Task: estimate the r2SCAN+U result for GaCrVO6 [No. 102].
Answer: net magnetization 0.22 μB/atom

Q: What does r2SCAN meta-GGA give for CuMg30ZnO32 [No. 123]?
A: The net magnetization is 0.02 μB/atom.

Task: estimate the r2SCAN+U result for FeGeF6 [No. 2].
Answer: net magnetization 0.00 μB/atom

Task: estimate the r2SCAN+rVV10 result for CsGd2CuSe3S [Cmcm].
Answer: net magnetization 0.00 μB/atom

Q: What does r2SCAN+U give for K3Sr2WO6 [No. 2]?
A: The net magnetization is 0.08 μB/atom.

Task: estimate the r2SCAN meta-GGA result for La2Co3CuAs4 [No. 115].
Answer: net magnetization 0.00 μB/atom

Task: estimate the r2SCAN meta-GGA result for Ti2NbAuC [P4/mmm].
Answer: net magnetization 0.20 μB/atom

Q: What does r2SCAN+rVV10 give for CoSeI [No. 59]?
A: The net magnetization is 0.03 μB/atom.